Computed values

- MnPt14Pd (P4/mmm), neutral Pd-on-Pt antisite (site 2 of 5), 32-atom cell: PBEsol N(E) within ~0.4 eV of EF 1.321 states/eV per atom, spin polarization near the Fermi level 9.08 %, total spin moment ms of the cell 9.411 μ_B, largest atomic spin magnetic moment 3.760 μ_B
- MgYRh (P-62m): PBEsol second-order elastic constant C33 111.8 GPa, second-order elastic constant C44 48.11 GPa, Poisson's ratio (Voigt–Reuss–Hill average) 0.332, longitudinal wave speed cL in a polycrystal 4.715 km/s, vt (polycrystal) 2.365 km/s, Debye temperature ΘD from the average sound velocity 290.7 K
- Hg₃STe₂ (Cmc2₁, orthorhombic): LDA (remark: doubtful: it includes the strain energy of another functional's geometry) E_f -0.18 eV atom⁻¹
- MnFe₃ (P4/mmm, tetragonal): r2SCAN+rVV10 N(E) within ~0.4 eV of EF 0.880 states/eV per atom, spin polarization near the Fermi level -66.05 %, largest atomic spin magnetic moment 3.420 μ_B
- (1 1 0)-oriented K₂SCl₆ surface (C2/m, monoclinic), 11.1-Å-thick slab: HSE06 computed Eg (direct) 3.183 eV
- Nb₂Mo₂S₃Se₅ (Cm, monoclinic), freestanding sheet, 1-layer: r2SCAN+rVV10 computed electronic band gap 0.17 eV
- Hf₆Co₄Cu₅Au (Amm2, orthorhombic): r2SCAN+rVV10 (remark: doubtful: it includes the strain energy of another functional's geometry) E_f -0.22 eV atom⁻¹
- CaPS₃ (R3̄, rhombohedral), freestanding sheet, 2-layer slab: HISS VBM depth below vacuum 7.97 eV
- ilmenite-type CuVO₃ (R3̄, rhombohedral), Rh atom occupying a Cu lattice site, site fraction 1/8: PBEsol substitutional energy 1.27 eV
- RhPtAg (P4/nmm), Ni substituting for Pt, 12.5% Ni: AM05 N(E) within ~0.4 eV of EF 1.007 states/eV per atom
- (1 0 0)-oriented La₂NiGaSi₂ surface (Imm2, orthorhombic), 6.2-Å-thick slab: MACE-MPA-0 (machine-learned potential) γ_surf 1.16 J/m2
- (112̄0)-oriented PbSn₂Se₂Te surface (P3m1, trigonal), 8.6-Å-thick slab: rev-vdW-DF2 electron affinity (EA) 3.90 eV